Calculated properties

Within r²SCAN + T-matrix and Boltzmann transport, Cr at a substitutional site (CrGe) in germanium (neutral defect with 2 unpaired electrons, concentration 1 × 10²⁰ cm⁻³) (remark: this method missed its lab check; leaves out scattering by the defect's spin or reorientation) is found to have an average defect scattering rate of 0.5 THz phonons from mass contrast alone of 0.00087 ns⁻¹, an average defect scattering rate of 1 THz phonons from mass contrast alone of 0.015 ns⁻¹, an average defect scattering rate of 1.5 THz phonons from mass contrast alone of 0.10 ns⁻¹, an average defect scattering rate of 2 THz phonons from mass contrast alone of 0.73 ns⁻¹, an average defect scattering rate of 3 THz phonons from mass contrast alone of 3.2 ns⁻¹ and an average defect scattering rate of 4 THz phonons from mass contrast alone of 2.0 ns⁻¹. A pair made of a N self-interstitial and a Fe substitutional on Ga (Nᵢ–Fe_Ga) in gallium nitride (charge 0, Cs symmetry, local vibrational mode: the 4th highest of 4, mostly of atoms other than the defect's N, in a phonon gap) was studied in r2SCAN, where its mode kinetic energy fraction on N at 1.32 Å from the defect's N equals 0.68, its fraction of the mode's kinetic energy localized on the defect's N atom equals 0.10 and its squared amplitude of the normalized mass-weighted eigenvector on a Ga atom 1.86 Å from the defect N equals 0.09. The band of the antisymmetric La-O stretch of OH bonded to three La (mixed with the bend of OH bonded to three La; 2 modes per cell) at the reacting site after the step O-H* + MoO2Cl2 → O-MoO2Cl* + HCl on hydroxylated hexagonal La2O3(0001), with 10.0 OH per nm² (1.2 nm² cell) was studied in PBEsol (remark: not checked against measurements; one of several forms of this termination; the product may have lower forms; less sure, as it couples to atoms that were held), where its surface-normal component of the infrared intensity per cell equals 1.0 km/mol. a near-interface V_Ga at the Al₂O₃/In₀.₅Ga₀.₅As(001) interface, As-terminated (at 5.4 Å into In₀.₅Ga₀.₅As off interface 1, the As-terminated In₀.₅Ga₀.₅As (001) upper face bordering Al₂O₃, with bonds to 4 As) was studied in r2SCAN (remark: one site in one model; a metastable level in HSE06; the defect moves or rebonds away from this site; not converged with the cell's size; the same calculation in HSE06 missed its lab check), where its (0/-1) charge transition level above the VBM of In₀.₅Ga₀.₅As equals 0.19 eV.